Calculated properties

TaSiC2 (R3m); r²SCAN+rVV10 (remark: doubtful: it includes the strain energy of another functional's geometry); ΔE$_f$: -0.01 eV per atom
hexagonal ordered Mg$_{0.5}$Zn$_{0.5}$O (P$\bar{6}$m2), (10$\bar{1}$0)-plane biaxial strain: -2.25%; r²SCAN+D3(BJ); m$_e$*: 0.28 m_0